First-principles data

When KNaWF6 (P-31c) is calculated with HSE06, the maximum magnitude of the atomic-sphere moment μ(W) is 0.95 Bohr magnetons. We ran HSE06 on Ba₂AsN₂ (#12) and found that its maximum magnitude of the atomic-sphere moment μ(N) is 0.14 Bohr magnetons. When Bi₅S₈ (#216) is calculated with HSE06, the maximum magnitude of the atomic-sphere moment μ(S) is 0.13 Bohr magnetons. We ran HSE06 on MnCdCsCl₆ (#5) and found that its maximum magnitude of the atomic-sphere moment μ(Mn) is 3.75 Bohr magnetons. We ran HSE06 on VInBr₂F (#123) and found that its maximum magnitude of the atomic-sphere moment μ(V) is 2.21 Bohr magnetons. We ran HSE06 on C10H12CuN8S2 (P21/c) and found that its maximum magnitude of the atomic-sphere moment μ(Cu) is 0.74 Bohr magnetons. When Ag₄Br₂Cl₂F (#12) is calculated with HSE06, the maximum magnitude of the atomic-sphere moment μ(Br) is 0.16 Bohr magnetons, the maximum magnitude of the atomic-sphere moment μ(Ag) is 0.13 Bohr magnetons and the maximum magnitude of the atomic-sphere moment μ(Cl) is 0.10 Bohr magnetons. When GaNiAgF₆ (#163) is calculated with HSE06, the maximum magnitude of the atomic-sphere moment μ(Ni) is 1.76 Bohr magnetons. When TiTlCs₂Cl₆ (#2) is calculated with HSE06, the maximum magnitude of the atomic-sphere moment μ(Ti) is 0.83 Bohr magnetons. When TaMnLaSrO₆ (#7) is calculated with HSE06, the maximum magnitude of the atomic-sphere moment μ(Mn) is 4.24 Bohr magnetons. We ran HSE06 on CrMgP₂O₇ (#5) and found that its maximum magnitude of the atomic-sphere moment μ(Cr) is 3.22 Bohr magnetons. We ran HSE06 on CoMnO3 (C2/m) and found that its maximum magnitude of the atomic-sphere moment μ(Mn) is 2.53 Bohr magnetons and its maximum magnitude of the atomic-sphere moment μ(Co) is 2.52 Bohr magnetons. When WCrIn₂O₈ (#65) is calculated with HSE06, the maximum magnitude of the atomic-sphere moment μ(Cr) is 1.75 Bohr magnetons. When CrCd₂Rb₃Cl₉ (#12) is calculated with HSE06, the maximum magnitude of the atomic-sphere moment μ(Cr) is 3.45 Bohr magnetons. When Pd₃CuO₆ (#65) is calculated with HSE06, the maximum magnitude of the atomic-sphere moment μ(Cu) is 0.77 Bohr magnetons. We ran HSE06 on SnNiNa₂F₈ (#65) and found that its maximum magnitude of the atomic-sphere moment μ(Ni) is 1.72 Bohr magnetons.